formula, symmetry, case, method, remark, result
monoclinic zirconia, #14, "F on the O site neighboring Ga on the Zr site, charge +1, spin 1/2, on the O site with 3 Zr at a mean 2.09 Å, about C1 symmetry, nucleus: O with 3 Zr at 2.03 to 2.18 Å, 2.91 Å from the atom with the most spin", HSE06, "a lower, rearranged state exists", ¹⁷O isotropic hyperfine coupling constant -4.35 MHz; ¹⁷O anisotropic HFCC A_aniso (A∥ = A_iso + 2A_aniso) -4.52 MHz; ¹⁷O NQCC -0.99 MHz; asymmetry of the EFG tensor 0.57; local spin population from Voronoi analysis 0.025 electrons; s-projected spin magnetization within the atom's PAW sphere 0.001 electrons
monoclinic hafnium oxide, -, "Ba on the Hf site neighboring Ti on the Hf site, charge -3, spin 1/2, about C1 symmetry, nucleus: O with 3 Hf at 2.00 to 2.18 Å, 2.96 Å from the atom with the most spin", DD-PBE0 on HSE06 geometries, -, ¹⁷O isotropic hyperfine coupling constant -5.01 MHz; ¹⁷O anisotropic HFCC A_aniso (A∥ = A_iso + 2A_aniso) -1.22 MHz; ¹⁷O NQCC 3.07 MHz; local spin population from Voronoi analysis 0.007 electrons
periclase (magnesium oxide), -, "B on the Mg site neighboring F on the O site, charge -1, spin 1/2, about Cs symmetry, nucleus: O with 6 Mg at 2.09 to 2.13 Å, 3.02 Å from the atom with the most spin, mean of 2 alike", PBEsol on HSE06 geometries, -, ¹⁷O isotropic hyperfine coupling constant -11.2 MHz; ¹⁷O anisotropic HFCC A_aniso (A∥ = A_iso + 2A_aniso) -1.80 MHz; ¹⁷O NQCC 0.29 MHz; local spin population from Voronoi analysis 0.013 electrons
tetragonal hafnium silicate, #141, "Mn on the Hf site, charge -1, spin 2, about C2v symmetry, nucleus: O with 1 Si at 1.61 Å, 1 Hf at 2.07 Å and 1 Mn at 2.22 Å, 2.22 Å from the atom with the most spin, mean of 2 alike", DD-PBE0 on HSE06 geometries, -, ¹⁷O isotropic hyperfine coupling constant -8.56 MHz; ¹⁷O anisotropic HFCC A_aniso (A∥ = A_iso + 2A_aniso) -1.93 MHz; ¹⁷O NQCC -3.02 MHz; local spin population from Voronoi analysis 0.040 electrons
HfZrO4, Pc, "Y on Zr's site, polar orthorhombic phase, Hf and Zr in alternate (001) planes, charge +1, spin 1, about C1 symmetry, nucleus: O with 2 Hf at 2.06 to 2.34 Å, 1 Zr at 2.18 Å and 1 O at 2.34 Å, 2.93 Å from the atom with the most spin", PBEsol on HSE06 geometries, "a lower, rearranged state exists", ¹⁷O isotropic hyperfine coupling constant -13.0 MHz; ¹⁷O anisotropic HFCC A_aniso (A∥ = A_iso + 2A_aniso) -23.5 MHz; ¹⁷O NQCC -4.53 MHz; local spin population from Voronoi analysis 0.333 electrons
alpha-Al2O3, R-3c, "F on O's site next to Zr on Al's site, charge +1, spin 1/2, about C1 symmetry, nucleus: O with 3 Al at 1.83 to 1.99 Å and 1 Zr at 2.16 Å, 2.16 Å from the atom with the most spin", HSE06, -, ¹⁷O isotropic hyperfine coupling constant -2.61 MHz; ¹⁷O anisotropic HFCC A_aniso (A∥ = A_iso + 2A_aniso) -5.32 MHz; ¹⁷O NQCC 2.66 MHz; asymmetry of the EFG tensor 0.43; local spin population from Voronoi analysis 0.052 electrons; Np↑ − Np↓ in the atom's PAW sphere 0.013 electrons
rutile GeO2, P42/mnm, "As on Ge's site next to As on Ge's site, charge +1, spin 1/2, about C2v symmetry, nucleus: O with 2 As at 1.81 to 2.01 Å and 1 Ge at 1.95 Å, 2.01 Å from the atom with the most spin, mean of 2 alike", PBEsol on HSE06 geometries, this charge is never the stable one, ¹⁷O isotropic hyperfine coupling constant -103 MHz; ¹⁷O anisotropic HFCC A_aniso (A∥ = A_iso + 2A_aniso) -11.4 MHz; ¹⁷O NQCC 8.88 MHz; local spin population from Voronoi analysis 0.077 electrons
alpha-quartz SiO2, P3221, "Mg on Si's site next to Sn on Si's site, charge -1, spin 1/2, about C1 symmetry, nucleus: O with 1 Sn at 1.93 Å and 1 Mg at 2.01 Å, with the most spin", r²SCAN on HSE06 geometries, "HSE06, which gave the structure, may spread the hole too far; in a test radical the isotropic part was over 25% off the all-electron value", ¹⁷O isotropic hyperfine coupling constant -83.7 MHz; ¹⁷O anisotropic HFCC A_aniso (A∥ = A_iso + 2A_aniso) -90.7 MHz